DFT results

According to HSE06, monoclinic PbMgS2 in #12 has a formation energy of -0.99 eV/atom.
According to SCAN+rVV10, tetragonal zirconium germanate (ZrGeO4) in #141 has a formation energy of -2.89 eV/atom.
At the vdW-DF2 level, rhombohedral ZnCu2RuY4 in #166 (remark: doubtful: it includes the strain energy of another functional's geometry) shows a formation energy of -0.41 eV/atom.
At the PET-OMat-S+D3(BJ) (machine-learned potential) level, a two-dimensional (2D) nanosheet of trigonal Ga2Mg2S2Se3 in #164 (1 monolayer) shows a formation energy of -0.99 eV/atom.
At the HSE06 level, monoclinic Mo5V2 in #12 (remark: doubtful: it includes the strain energy of another functional's geometry) shows a formation energy of -0.13 eV/atom.
According to PBEsol, TiV2NiSi2 in R-3m has a formation energy of -0.05 eV/atom.
At the SOGGA11 level, Pb4Sn4Te5Se3 in Cm (remark: doubtful: it includes the strain energy of another functional's geometry) shows a formation energy of -0.36 eV/atom.
At the BLYP level, monoclinic Zr6N5O in #12 (remark: doubtful: it includes the strain energy of another functional's geometry) shows a formation energy of -2.02 eV/atom.
According to r²SCAN, tetragonal Ru4Ba4As3PF4 in #107 has a formation energy of -2.14 eV/atom.
According to r²SCAN, a sheet of HfZrSeTe3 in Cm (1 layer) (remark: doubtful: it includes the strain energy of another functional's geometry) has a formation energy of -1.14 eV/atom.
At the r2SCAN+rVV10 level, orthorhombic MnInF3 in #40 (remark: not the ground state; doubtful: it relaxed to a cell whose proportions differ from the given one's by over 8%) shows a formation energy of -2.37 eV/atom.
According to r2SCAN-L, monoclinic W3Mo3TaNb2 in #8 (remark: doubtful: it includes the strain energy of another functional's geometry) has a formation energy of -0.08 eV/atom.